Simulation summary

formula; symmetry; system; functional; remark; result
Pt4GeAs7(10-11) slab; R3, rhombohedral; -; the study of adsorption in HSE06+D4 (starting from r²SCAN's structures); on one of two sides that nearly tie; "H adsorption energy (HSE06+D4) -0.53 eV; S adsorption energy (HSE06+D4) -0.31 eV; HSE06+D4 adsorption energy difference (H minus S) -0.22 eV"
Hf2AuB3(0001) slab; P-3m1, trigonal; -; the study of adsorption in HSE06+D4 (starting from r²SCAN's structures); -; "H adsorption energy (HSE06+D4) 0.05 eV; E_ads of CO (HSE06+D4) -0.61 eV; E_ads(H) − E_ads(CO) (HSE06+D4) 0.65 eV"
WAlB MAB phase(010) slab; -; -; the study of adsorption in HSE06+D4 (starting from r²SCAN's structures); -; "H adsorption energy (HSE06+D4) -0.94 eV; E_ads of CO (HSE06+D4) -2.54 eV; E_ads(H) − E_ads(CO) (HSE06+D4) 1.59 eV"
Mg4ZnO5(110) slab; I4/mmm, tetragonal; -; the study of adsorption in HSE06+D4 (starting from r²SCAN's structures); at this coverage; H adsorption energy (HSE06+D4) 1.47 eV
Nb2MoIn(001) slab; P4/nmm, tetragonal; -; the study of adsorption in HSE06+D4 (starting from r²SCAN's structures); -; H adsorption energy (HSE06+D4) 0.24 eV
MgGa2SiP4(100) slab; I-4, tetragonal; -; the study of adsorption in HSE06+D4 (starting from r²SCAN's structures); -; H adsorption energy (HSE06+D4) -0.40 eV
Y2Ru2O7; Fd-3m; (110) surface; the study of adsorption in HSE06+D4 (starting from r²SCAN's structures); -; H adsorption energy (HSE06+D4) -1.48 eV
CuInSiS4(110) slab; I-4, tetragonal; -; the study of adsorption in HSE06+D4 (starting from r²SCAN+rVV10's structures); -; H adsorption energy (HSE06+D4) -0.23 eV
Y2AlVO6(21-1) slab; P2_1/c, monoclinic; slab: large; the study of adsorption in HSE06+D4 (starting from r²SCAN's structures); -; H adsorption energy (HSE06+D4) -0.26 eV
KPbBiTeO6(100) slab; P2_1, monoclinic; slab: large; the study of adsorption in HSE06+D4 (starting from r²SCAN's structures); at this coverage; H adsorption energy (HSE06+D4) -0.29 eV
Cu2NiGe(010) slab; Pmmn, orthorhombic; -; the study of adsorption in HSE06+D4 (starting from r²SCAN's structures); -; H adsorption energy (HSE06+D4) -0.58 eV
Cu; Fm-3m; (111) surface; the study of adsorption in HSE06+D4 (starting from r²SCAN's structures); -; "H adsorption energy (HSE06+D4) -0.34 eV; E_ads of CO (HSE06+D4) -0.87 eV; E_ads(H) − E_ads(CO) (HSE06+D4) 0.53 eV"